Simulation summary

compound & symmetry & system & method & theoretical VBM–CBM gap [eV] \\
\hline
orthorhombic Ba$_{3}$Mg$_{2}$Ta$_{3}$Sb$_{10}$ & Amm2 & lattice fixed to that of Ba$_{3}$Mg$_{2}$Zr$_{3}$Sb$_{10}$ & MS2 & 0.0 \\